Computed values

Formula	Method	Remark	Result
CCHCHC(O)CHC* dissociation into CHCHC* and CCHCO* on Ru(10-15)	harmonic transition-state theory on RPBE//rev-vdW-DF2	-	log10 of the forward rate constant in s⁻¹ (200 °C) 10.6; log10 of the forward rate constant in s⁻¹ (300 °C) 11.1; log10 of the forward rate constant in s⁻¹ (400 °C) 11.5; log10 of the backward rate constant in s⁻¹ (300 °C, per site at unit coverages) 5.3
Langmuir–Hinshelwood step AlBr(a) + H(a) → Al(a) + HBr(a) on the (321) face of Mo	harmonic transition-state theory on RPBE//rev-vdW-DF2	only an estimate, as no saddle converged	log10 of the forward rate constant in s⁻¹ (200 °C, per site at unit coverages) -11.6; log10 of the forward rate constant in s⁻¹ (300 °C, per site at unit coverages) -7.2; log10 of the forward rate constant in s⁻¹ (400 °C, per site at unit coverages) -4.1; log10 of the backward rate constant in s⁻¹ (300 °C, per site at unit coverages) 12.7